1. niobium iron silicide Nb5Fe4Si4 (I4/m, No. 87), neutral antisite Fe on the Nb sublattice (12-fold site), calculated in a cell of 26 atoms: DFT (LDA) electronic density of states near the Fermi level (within about 0.4 eV) 0.971 states/eV per atom, spin polarization near the Fermi level 1.27 %, total spin moment per cell 1.021 Bohr magnetons, maximum atom-resolved spin moment 1.326 Bohr magnetons
2. InAl3P2Sb2 (R3m, No. 160): r2SCAN+D3(BJ) calculated largest E_g near the Fermi energy 0.954 eV, calculated HOMO-LUMO energy gap ΔE_HL 0.954 eV
3. Pd-Ni-In compound Pd9NiIn2 (P4/mmm, No. 123), Cu dopant on a Pd site (site 3 of 4), 1 of 18 replaced: MACE-MPA-0 (machine-learned potential) substitutional energy 0.14 eV
4. Fe-Ir compound Fe13Ir3 (P4/mmm, No. 123): DFT-r2SCAN length of lattice vector a 5.849 Å, c-axis length 5.833 Å
5. ZrNb2CrC4 (R3m), (11-20) surface, 6.3 Å film: DFT-PBEsol specific surface energy 3.07 J/m2
6. barium copper tin antimonide Ba2Cu4SnSb3 (P-4m2, No. 115), neutral vacancy on the Sb sublattice (5-fold site), 30 atoms per supercell, pure elements as reference: BEEF-vdW (remark: doubtful: it includes the strain energy of another functional's geometry) formation enthalpy 2.38 eV
7. In3GaTe2Se2 (Pm), neutral Cu interstitial, 32-atom cell, from the pure elements: SevenNet-l3i5+D3(BJ) (machine-learned potential) formation enthalpy 0.90 eV
8. Ba4SSe3(11-20) surface (R-3m, No. 166), 4.6 Å thin film: DFT-HSE06 calculated direct band gap 3.256 eV
9. Ru-Pt compound RuPt4 (I4/m, No. 87): TM electronic density of states near the Fermi level (within about 0.4 eV) 1.342 states/eV per atom
10. cobalt aluminum germanide Co6Al5Ge (Cmmm, No. 65): DFT-PBEsol magnetization M 0.11 Bohr magnetons per atom
11. Ni (Fm-3m), (111) surface, 14.0 Å film: DFT-PBEsol specific surface energy 2.26 J/m2; vs measured: Ni (Fm-3m): mean surface energy = 2.28 J/m² (solid-vapor surface)
12. zirconium boride ZrB12 (Fm-3m, No. 225), (001) facet, 7.4 Å thin film: DFT-r2SCAN specific surface energy 4.03 J/m2